| Crystal | Space group | Theory | Remark | Formation energy [eV per atom] | measured |
|---|---|---|---|---|---|
| KNaSbH | P3m1 | vdW-DF2 | - | -0.35 | - |
| Na2ScPS4 | P2/m, no. 10 | r2SCAN meta-GGA | - | -1.25 | - |
| ordered Al0.5In0.5Sc | Cmcm, no. 63 | r2SCAN meta-GGA | - | -0.49 | - |
| Zr3CuZn2 | P4/mmm, no. 123 | HSE06 hybrid DFT | - | -0.21 | - |
| BaPdCuAl | R3m, no. 160 | HSE06 hybrid DFT | - | -0.48 | - |
| V6CN5 | P-3m1, no. 164 | r²SCAN+SOC | - | -1.06 | - |
| Au2PtIn | I4/mmm, no. 139 | SCAN | doubtful: it includes the strain energy of another functional's geometry | -0.19 | - |
| HfMo3N4 | Pm-3m, no. 221 | HSE06 hybrid DFT | doubtful: it includes the strain energy of another functional's geometry | -0.42 | - |
| Co2Zn2Ge | P-3m1, no. 164 | r2SCAN meta-GGA | - | 0.03 | - |
| Ta4MnCo | I422, no. 97 | PET-OMat-S (machine-learned potential) | - | -0.13 | - |
| AlIn2Se2O2 | C2/m, no. 12 | r2SCAN meta-GGA | - | -1.23 | - |
| RbAgNa2SeS | Imm2, no. 44 | HSE06 hybrid DFT | - | -0.78 | - |
| Ba2Cu2Cd2S5 | C2/m | r²SCAN+rVV10 | - | -1.31 | - |
| Cr2Ru | Fd-3m | HSE06 hybrid DFT | - | 0.76 | - |
| magnesium polonide | F-43m, no. 216 | PET-MAD-S 1.6 (machine-learned potential) | - | -0.78 | - |
| Sn4PbS2Se3 | Imm2, no. 44 | DFT (PBEsol) | - | -0.47 | - |
| ordered Al0.5In0.5Pt | Cmcm, no. 63 | DFT (PBEsol) | - | -0.67 | - |
| ZnP2 | Pna21 | DFT-LDA | doubtful: it includes the strain energy of another functional's geometry | -0.24 | ZnP2 (phase not stated): formation enthalpy = -24.3 kcal/mol, or -0.351 eV/atom (298 K) |
| SrCaSc2Sb2O2 | Pmm2, no. 25 | DFT (PBEsol) | - | -2.06 | - |
| PbSi3CGe3 | R3m, no. 160 | MS2 | doubtful: it includes the strain energy of another functional's geometry | 0.34 | - |
| Zr6PtPd | Pm-3 | MACE-MPA-0 (machine-learned potential) | - | -0.42 | - |
| PbRe2O6 | P-31m, no. 162 | SOGGA | doubtful | -1.30 | - |
| Li2YScSeS3 | Pm, no. 6 | PET-OMat-S+D3(BJ) (machine-learned potential) | - | -1.90 | - |
| Cu2TlAlSe4 | I-4, no. 82 | SevenNet-l3i5 (machine-learned potential) | - | -0.44 | - |